OSb2Ti6 in P-3m1
functional: r2SCAN
rms Fermi velocity: 2.37 10⁵ m/s
plasma frequency ωp along a: 2.70 eV
ωp,b: 2.70 eV
ωp,c: 2.82 eV

Ga4GeSe4 in Pa-3, (111) face
functional: r2SCAN
E_surf: 0.53 J/m^2

SrAlO3 in Pm-3m
functional: r2SCAN
modulus of elasticity in shear: 66 GPa
elastic modulus (E): 175 GPa

B3H2N3 in P21/m
functional: r2SCAN+rVV10
calculated bandgap: 4.67 eV

As2CaFe2 in P-3m1
functional: r2SCAN
compression modulus: 69 GPa

Hf2O6PbSr in Pmn21
functional: r2SCAN
volume: 13.8 Å3/atom

ilmenite-type GeO3Zn
functional: DD-RSH-CAM with spin-orbit coupling
calculated Eg^dir − Eg (DD-RSH-CAM): 0.21 eV

AuGeInTe4 in I-4, temperature: 900, bands: hse06, carriers: electrons, doping: 19
functional: phonons at Γ and the response to a field (r2SCAN)
total (electronic + ionic) dielectric constant passed to AMSET: 16.2
polar phonon effective energy ħω_eff: 17 meV

ε1-Cu3Ge in Pmmn
functional: r2SCAN, at 300 K with vibrations
vibrationally corrected r²SCAN volume at room temperature: 12.60 Å3/atom

β-FeSi2
functional: r2SCAN
BTE-calculated LTC along the a axis at room temperature using r2SCAN: 26.59 W/m·K
κL along b at room temperature (r2SCAN, phonon BTE): 26.92 W/m·K
lattice contribution to the c-axis thermal conductivity at room temperature from Boltzmann transport theory at the r2SCAN level: 27.23 W/m·K
phonon MFP at 50% of cumulative κL at room temperature from the Boltzmann transport equation with r2SCAN: 53.9 nm
direction-averaged phonon thermal conductivity of the isotopically pure crystal at room temperature from the Boltzmann transport equation with r2SCAN: 27.83 W/m·K
Γ_4ph/Γ_total of heat-carrying phonons at room temperature (r2SCAN, BTE): 3.0 %
experimental value: thermal conductivity = 4 W/(m K) (β, 300 K, lattice part, n-type), thermal conductivity = 11.7 W/(m K) (298 K)

antiperovskite InNNi3
functional: r2SCAN
E_f: -0.14 eV atom⁻¹

Gd3NbO7 in Ama2
functional: PBEsol, on the structure from r2SCAN, of the electrons alone, at long wavelengths
n: 2.280
birefringence: 0.044